Calculated properties

Electrons as charge carriers in paratellurite (tellurium dioxide) was studied in r2SCAN+SOC, where its Seebeck coefficient at room temperature and a carrier concentration of 1e+18 cm⁻³ equals -658 uV/K, its Seebeck coefficient at room temperature and a carrier concentration of 1e+19 cm⁻³ equals -460 uV/K, its Seebeck coefficient at room temperature and a carrier concentration of 1e+20 cm⁻³ equals -264 uV/K and its Seebeck coefficient at room temperature and a carrier concentration of 1e+21 cm⁻³ equals -95 uV/K.

monoclinic CH8BeF4LiNO (space group P21/c) was studied in r2SCAN+rVV10, where its F_vib including zero-point energy at 50 K equals 196 meV atom⁻¹, its F_vib including zero-point energy at 100 K equals 195 meV atom⁻¹, its F_vib including zero-point energy at 200 K equals 187 meV atom⁻¹, its F_vib including zero-point energy at 298 K equals 176 meV atom⁻¹, its F_vib including zero-point energy at 600 K equals 116 meV atom⁻¹ and its F_vib including zero-point energy at 1000 K equals -3 meV atom⁻¹.